Simulation summary

MgPbBr4 (magnesium lead bromide) in P2/m, 2D sheet, 2 ML; r2SCAN+D3(BJ); E_vac − E_VBM: 6.9 eV
Ga6 N5 Sb1 in Pm, neutral V_N defect (site 3 of 5), 24-atom supercell, referenced to the pure elements; HSE (remark: doubtful: it includes the strain energy of another functional's geometry); energy of formation: 0.5 eV
intermetallic SrAl in R-3m, (11-20) slab, 11.2 Å slab; GGA-PBEsol; surface formation energy: 0.7 J/m2
Ir6InAl in P4/mmm, Co substituting for Ir (next to 4 In and 8 Ir), 1 in 24; r2SCAN+rVV10 (remark: doubtful: it includes the strain energy of another functional's geometry); substitution energy: 0.3 eV
intermetallic TiRh4Zn2Al in P4/mmm, Ta_Ti defect, 1 out of 4; PET-OMat-S (machine-learned potential); substitution energy: 0.5 eV
Sn5Se4 (tin selenide) in P2_1/c, (010) slab, 11.4 Å slab; DFT-LDA; EA: 4.3 eV
C40 chromium disilicide, S_Cr defect, 1 out of 9; r2SCAN+rVV10; substitution energy: 4.8 eV
MgVF6 (magnesium vanadium fluoride) in R-3, neutral F_i defect, 32-site supercell; GGA-PBEsol; density of states within about 0.4 eV of the Fermi energy: 0.458 states/eV per atom; spin polarization ratio near the Fermi energy: 93.62 %; net spin magnetisation per cell: 3 Bohr magnetons; largest local spin magnetic moment μ_spin: 0.726 Bohr magnetons
InMnF3 in Ama2, (010) surface, 13.5 Å film; HSE (remark: not the ground state); total magnetic moment per atom: 1.0 μB per atom
intermetallic Mg5In6Al in Immm, (001) slab, 13.6 Å slab; BEEF-vdW; workfunction: 4.1 eV
Ag1 Ge1 O5 Ta1 in C2/c; HSE; calculated largest Eg near the Fermi energy: 3.959 eV; calculated gap between the highest occupied and lowest unoccupied levels: 3.959 eV
Ti6C5, (110) film, about 9 Å thick; GGA-PBEsol; lattice parameter a: 5.261 Å; cell parameter along the b axis: 5.271 Å; average nearest-neighbor distance: 2.020 Å; out-of-plane distance between the outermost atoms: 7.734 Å
Mn2CoGe (manganese cobalt germanide) in F-43m, Mg_Co defect, 1 out of 8; r²SCAN (remark: doubtful: the run may have ended in a false, metastable or unconverged electronic or spin state); substitution energy: 1.4 eV
TaRu3Ge2 (tantalum ruthenium germanide) in P4/mmm; GGA-PBEsol; average volume per atom: 14 Å^3/atom
YRhAl4Ge2 (yttrium rhodium aluminum germanide) in R-3m, neutral Al_Ge defect, 32-site supercell; HSE; density of states within about 0.4 eV of the Fermi energy: 0.235 states/eV per atom
Nb1 O8 Sc1 Ta1 Y1 in P2; MACE-MPA-0 (machine-learned potential); G_VRH: 49.33 GPa; Hill-averaged Young's modulus: 132.1 GPa; largest normal-mode wavenumber at the simulation cell's Brillouin-zone center: 779.1 1/cm; Voigt-Reuss-Hill Poisson ratio ν_VRH: 0.339; speed of sound (longitudinal, polycrystalline): 5.878 km/s; polycrystalline transverse sound velocity: 2.900 km/s